DFT results

Calculations on elpasolite Cl6Cs2LaLi (Fm-3m) (at 2 GPa) with GGA-PBE (remark: without LO-TO splitting) yield an ω_max(Γ) of 288 1/cm.
Calculations on C4Cr3Nb3 (P4mm) (at 2.5 GPa) with GGA-PBEsol (remark: doubtful) yield a volume per atom of 11 A^3/atom.
Calculations on monoclinic O6Sr2WZn ([010] axis strained uniaxially by +1.5%) with optB88-vdW yield an electron band mass of 1.93 m0.
With MACE-MPA-0 (machine-learned potential), we obtain for TiHf2NbS8 (Cmm2) a lowest optical phonon frequency at Γ (imaginary shown as negative) of 54.15 1/cm.